RuInO4 (space group P21/c) by DFT-PBEsol → density of states within about 0.4 eV of the Fermi level 0.609 states/eV per atom, spin polarisation near the Fermi level -5.59 %, largest spin moment on one atom 0.593 μB
K6Bi2SC4O16 (space group Fd-3) by DFT-HSE06 → density of states within about 0.4 eV of the Fermi level 0.164 states/eV per atom
Ta3Nb2CrC6 (space group P3m1, No. 156), -4.5% [1-100] uniaxial strain, lateral dimensions fixed by DFT (LDA) → density of states within about 0.4 eV of the Fermi level 0.407 states/eV per atom, spin polarisation near the Fermi level 16.28 %, largest spin moment on one atom 1.262 μB
lithium superoxide (LiO2) (space group Pa-3, No. 205), 2.5 GPa by r2SCAN-L → density of states within about 0.4 eV of the Fermi level 1.212 states/eV per atom
Ti6W5Al (space group Immm, No. 71) by TM → density of states within about 0.4 eV of the Fermi level 1.132 states/eV per atom
PtPd2Al (space group Fmmm) by DFT-r2SCAN → density of states within about 0.4 eV of the Fermi level 0.551 states/eV per atom
tungsten triselenide (WSe3) (space group C2/m, No. 12) by TASK → density of states within about 0.4 eV of the Fermi level 0.481 states/eV per atom
Sc3CoAg2 (space group Cmmm, No. 65), (001) in-plane biaxial strain of +1.2% by DFT-r2SCAN → density of states within about 0.4 eV of the Fermi level 0.724 states/eV per atom, energy relative to the unstrained cell 1.867 meV/atom, mean in-plane stress, positive in tension 1.457 GPa
ordered Zr2PtZn0.75Hg0.25 (space group Immm, No. 71) by r2SCAN-L → density of states within about 0.4 eV of the Fermi level 0.945 states/eV per atom
AgGe2Te3 (space group C2/c, No. 15) by DFT-r2SCAN → density of states within about 0.4 eV of the Fermi level 0.428 states/eV per atom, energy relative to the Immm order 6.587 meV/atom
TaNb2Mo8 (space group C2/m, No. 12), (001) in-plane biaxial strain of +2% by HISS+SOC → density of states within about 0.4 eV of the Fermi level 0.381 states/eV per atom
LaMnAl6 (space group P4/mmm, No. 123), non-spin-polarized by DFT-HSE06 → density of states within about 0.4 eV of the Fermi level 0.408 states/eV per atom
Ba2Au6Tl5In (space group Pm, No. 6) by DFT-HSE06 → density of states within about 0.4 eV of the Fermi level 0.343 states/eV per atom
Rb2CrCl2Br2 (space group I4/mmm), spins ferromagnetic by AM05 → density of states within about 0.4 eV of the Fermi level 0.147 states/eV per atom, spin polarisation near the Fermi level 100 %, largest spin moment on one atom 3.440 μB
NbGeC2 (space group P3m1, No. 156), (0001) in-plane biaxial strain of -2% by rev-vdW-DF2 → density of states within about 0.4 eV of the Fermi level 0.344 states/eV per atom
In9SnBi2 (space group P4/mmm), -1% biaxial strain in the (001) plane by DFT-PBEsol → density of states within about 0.4 eV of the Fermi level 0.492 states/eV per atom
W2Rh2CoAl5 (space group P-1, No. 2), chemically ordered, P-1 by DFT-PBEsol → density of states within about 0.4 eV of the Fermi level 0.441 states/eV per atom, energy relative to the C2/m order -1.207 meV/atom
ZrRuCoGa (space group P-42m) by WC → density of states within about 0.4 eV of the Fermi level 0.376 states/eV per atom, spin polarisation near the Fermi level 1.84 %
ordered Zr0.75Hf0.25Se0.5Te1.5 (space group P2/m, No. 10) by DFT (LDA) → density of states within about 0.4 eV of the Fermi level 0.287 states/eV per atom
Hf4Ag3PdCu4 (space group Amm2, No. 38) by DFT-PBEsol → density of states within about 0.4 eV of the Fermi level 0.442 states/eV per atom, energy relative to the I4mm order -1.087 meV/atom
BaPtGe (space group P213, No. 198) by DFT-r2SCAN → density of states within about 0.4 eV of the Fermi level 0.274 states/eV per atom
FeCoRuGe (space group P3m1), P3m1 order with 67% unlike pairs by DFT (LDA) → density of states within about 0.4 eV of the Fermi level 1.033 states/eV per atom, spin polarisation near the Fermi level -43.38 %, largest spin moment on one atom 2.728 μB
WRh (space group Pmma, No. 51) by DFT-PBEsol → density of states within about 0.4 eV of the Fermi level 0.585 states/eV per atom, shear modulus (Hill average) 166.9 GPa, Young's modulus (Hill average) 426.9 GPa, Poisson's ratio (Hill average) 0.279, longitudinal speed of sound in a polycrystal 5.747 km/s, transverse speed of sound in a polycrystal 3.181 km/s
Re3Fe7Ni2Pd2 (space group P4mm, No. 99), fixed Mn3Fe7Ni2Pd2 cell by DFT-r2SCAN → density of states within about 0.4 eV of the Fermi level 0.752 states/eV per atom, spin polarisation near the Fermi level -40.00 %, largest spin moment on one atom 2.904 μB
Zr3S2Se2Te2 (space group P-3m1, No. 164), ordering with P-3m1 symmetry, 17% of pairs unlike by rev-vdW-DF2 → density of states within about 0.4 eV of the Fermi level 0.294 states/eV per atom, energy relative to the P3m1 order with 33% unlike pairs 1.807 meV/atom
ScMn2Ga5 (space group I4/mmm, No. 139), ferromagnetic by rev-vdW-DF2 → density of states within about 0.4 eV of the Fermi level 0.445 states/eV per atom, spin polarisation near the Fermi level -12.28 %, largest spin moment on one atom 2.213 μB
NiTi (space group P31m, No. 157), +2% [0001] uniaxial strain, lateral dimensions fixed by DFT-PBEsol (remark: doubtful: the average over energy may be far from the value at the Fermi level itself, and can even change the other way) → density of states within about 0.4 eV of the Fermi level 1.177 states/eV per atom
ScCoSiC (space group Pmc21) by DFT-HSE06 → density of states within about 0.4 eV of the Fermi level 0.362 states/eV per atom
MgPd4O8 (space group R-3m) by DFT-r2SCAN → density of states within about 0.4 eV of the Fermi level 0.611 states/eV per atom
Magnéli phase W10O29, under +3.6% shear between [001] and [010] by HISS → density of states within about 0.4 eV of the Fermi level 0.082 states/eV per atom, shear stress 2.467 GPa
Sc3Hf3MnTeSe (space group P-6, No. 174), ferromagnetic by DFT-PBEsol → density of states within about 0.4 eV of the Fermi level 0.969 states/eV per atom, spin polarisation near the Fermi level -0.37 %, largest spin moment on one atom 0.686 μB
Ni8AuInSn2 (space group P3m1, No. 156) by vdW-DF2 → density of states within about 0.4 eV of the Fermi level 1.111 states/eV per atom